When Ta₁₉Nb₄Pb₂ in P4/mmm is calculated with r2SCAN, with faces that a learned potential relaxed and DFT didn't, the energy of formation of a 5 nm nanocrystal based on surface slabs optimised with an ML potential instead of DFT is 0.267 eV/atom. When a (111) slab of YHfIr₂ in Fm-3m is calculated with DFT-r2SCAN, the work function is 2.9 eV. When GeSi4 in R3m is calculated with HSE06+D3, the calculated energy gap is 1.0 eV. Measurements on Si0.8Ge0.2 (alloy, amorphous) find an optical gap of 1.62 eV (film, hydrogenated (a-Si1-xGex:H), glow discharge). We ran r2SCAN+rVV10 on the (001) surface of Ta3Au2 in I4/mmm and found that its work function is 5.0 eV. When MgMn3Au2Te12 in P21 is calculated with DFT-r2SCAN, the formation energy per atom is -0.3 eV/atom. We ran DFT-r2SCAN on Dy₃Rh₄Ge₁₃ in Pm-3n and found that its density is 8.53 g/cm^3, its energy above the convex hull of competing phases is 73 meV/atom and its density of states at the Fermi level is 0.27 per eV per atom. We ran r2SCAN, against HSE06's band edges on N on O's site in BeAl2O4 in Imma and found that its donor transition level below the conduction band minimum is 5.63 eV, its EA − EV is 3.63 eV and its N defect level depth (deepest level) is 3.03 eV. We ran r2SCAN0 on Sr8Ca7AuO16 in C2/m and found that its formation energy per atom is -2.8 eV/atom.